Computed values

Calculations on a Sc atom occupying a Ca lattice site (4-fold site) in calcium palladium nitride (Ca₄PdN₂) in No. 63 (1/16 substitution) with r²SCAN yield a calculated largest spacing between adjacent energy levels near the Fermi level of 0.433 eV and a calculated gap between the highest occupied and lowest unoccupied levels of 0.000 eV.

Calculations on a Cd atom occupying an In lattice site (site 1 of 2) in ordered In₀.₅Al₀.₅N in No. 25 (1/12 substitution) with r²SCAN (remark: doubtful: the moment doesn't fit the electron count, so bands are partly filled on this k-mesh) yield a net spin magnetic moment per cell of 0.778 μB and a maximum local spin moment of 0.192 μB.

Calculations on Ta3Ir in Pm-3n with LDA yield a mean density of states in a window of roughly ±0.4 eV centred on E_F of 0.576 states/eV per atom.

Calculations on double perovskite Ca₂AlTaO₆(010) (d_slab = 8.1 Å) with HSE yield a calculated minimum direct band gap of 4.741 eV.

Calculations on a (100)-oriented surface of Mn-Au-Ag compound MnAu₂Ag in No. 119 (d_slab = 4.0 Å) with HSEsol (remark: doubtful: it includes the strain energy of another functional's geometry) yield an E_surf of 1.28 J/m2.

With r²SCAN, we obtain for N substituting for O (site 2 of 2) in CaTi4O8 in R-3m (12.5% N) a cell length a of 5.920 Å, a unit-cell edge length c of 16.81 Å, an average nearest-neighbor distance at the 3-coordinate dopant site of 1.947 Å and a ΔV_atom/V_atom of 0.738 %.

Calculations on As substituting for Te (next to 4 Ag and 2 Sb) in Ag3SbTe4 in C2/m (1 in 12) with r²SCAN yield a cell length a of 11.71 Å, a cell parameter along the b axis of 8.414 Å, a unit-cell edge length c of 4.303 Å, an average nearest-neighbor distance at the 6-coordinate dopant site of 2.855 Å and a ΔV_atom/V_atom of -1.545 %.

With r²SCAN, we obtain for a (001)-oriented surface of tantalum molybdenum boride (TaMoB) in No. 63 (d_slab = 6.3 Å) an average nearest-neighbour interatomic distance of 2.202 Å, a vertical distance between the film's topmost and bottommost nuclei of 4.628 Å and a shortest nearest-neighbor distance of 1.787 Å.

Calculations on the (010) surface of brookite TiO2 in Pbca (13.8 Å film) with HSE yield a calculated minimum direct band gap of 3.816 eV. As measured, bulk TiO2 (brookite, Pbca) has a band gap of 3.0 eV.

With MS-PBEl, we obtain for a (110)-oriented surface of manganese iron arsenide (MnFeAs) in No. 216 (d_slab = 9.6 Å) (remark: doubtful) a magnetic moment per atom of 0.66 μB per atom.

Calculations on a Sc atom occupying a Zr lattice site in Zr-Fe-Al compound Zr₂FeAl₃ in No. 166 (1/8 substitution) with PBEsol+DMFT yield a largest screened d-shell local moment in the paramagnetic phase of 1.339 μB and a largest equal-time local magnetic moment of any d shell of 2.130 μB.

Calculations on the Ta-Ru-In compound TaRu₂In in No. 225 with GGA-PBEsol yield a mean density of states in a window of roughly ±0.2 eV centred on E_F of 0.155 states/eV per atom and an average Fermi velocity of 2.757 10⁵ m/s.

With vdW-DF-cx, we obtain for a neutral S monovacancy (next to 2 Mo and 1 V) in vanadium rhenium molybdenum sulfide (V₂ReMoS₈) in No. 25 (supercell of 24 atoms) a mean density of states in a window of roughly ±0.4 eV centred on E_F of 0.297 states/eV per atom, a net spin magnetic moment per cell of 0.006 μB and a maximum local spin moment of 0.004 μB.

With HSE, we obtain for a (010)-oriented surface of Ag-Al compound Ag₃Al₅ in No. 8 (d_slab = 5.8 Å) a calculated bandgap of 0.00 eV.

Calculations on ordered TiSi₁.₅Ge₀.₅ in No. 5 with GGA-PBEsol yield a formation energy from the elements of -0.61 eV per atom.

With MACE-MPA-0 (machine-learned potential), we obtain for a (100)-oriented surface of Au-Cu-Ga compound Au₆Cu₃Ga₂ in No. 2 (d_slab = 4.6 Å) an E_surf of 0.77 J/m2.